Computed values

compound	symmetry	case	theory	remark	highest spin moment of any atom [Bohr magnetons]
uranium oxysulfide (UOS)	P4/nmm	(1 0 0) surface, 5.6 Å film	PBEsol	-	1.816
sodium chromium oxide Na3CrO4	I-42m	-	HSE06	-	0.846
Ba2Ag2SeTeF2	P4mm	neutral Ag-on-Se antisite defect (Ag_Se), 32-atom cell	r2SCAN	-	0.067
Sc2ZrIn intermetallic	-	(100)-cut slab, about 13 Å thick ({110} on the underlying tetragonal axes), with Er for the outermost Sc	PBEsol	doubtful	2.358
H2MnP2O7	C2/c	-	TASK	-	4.683
ZnMnSiO5	P-1	-	vdW-DF2	not the ground state	2.650
scandium nickel aluminum oxide ScNiAlO4	Imma	-	LDA	not the ground state	1.490
CdFeC2O6	R-3	-	r2SCAN	-	3.676